bare rutile SnO2(110), ordered monolayer of the thiol C6H5F9S (R-SH → RS* + H*, R = 1H,1H,2H,2H-perfluorohexyl, H* on a surface anion), 1.86 molecules per nm², 2 per cell / BEEF-vdW on rev-vdW-DF2 geometries (remark: not checked against measurements; sensitive to the slab's thickness) / monolayer formation energy per molecule from the uncoated substrate and the vapor (negative values favorable): -1.99 eV
bare tetragonal SrTiO3(001), SrO-ended, ordered monolayer of the carboxylic acid C19H38O2 (R-COOH → RCOO* + H*, R = octadecyl, H* on a surface anion), surface density 3.3 molecules per nm², 1 in each cell / r2SCAN+rVV10 on rev-vdW-DF2 geometries (remark: not checked against measurements) / monolayer formation energy per molecule from the uncoated substrate and the vapor (negative values favorable): -3.91 eV
bare GaN(10-10), ordered monolayer of the alcohol C4H10O (R-OH → RO* + H*, R = butyl, H* on a surface anion), 4.06 molecules per nm², 2 per cell / BEEF-vdW on rev-vdW-DF2 geometries (remark: not checked against measurements) / monolayer formation energy per molecule from the uncoated substrate and the vapor (negative values favorable): -2.41 eV
bare Al(111) substrate, ordered monolayer of the thiol C11H24S (R-SH → RS* + ½ H2, R = undecyl), surface density 3.63 molecules per nm², 1 in each cell / rev-vdW-DF2 (remark: not checked against measurements; a thicker slab binds a little more weakly) / monolayer formation energy per molecule from the uncoated substrate and the vapor (negative values favorable): -2.12 eV / grafting energy per unit area from the vapour onto the ungrafted surface (negative = favourable): -7.7 eV/nm²
bare Au(111) substrate, ordered monolayer of the alkyne C14H26 (R-C≡CH → RCC* + ½ H2, R = dodecyl), surface density 4.58 molecules per nm², 1 in each cell / optB88-vdW on rev-vdW-DF2 geometries (remark: not checked against measurements; without the herringbone reconstruction) / monolayer formation energy per molecule from the uncoated substrate and the vapor (negative values favorable): -1.09 eV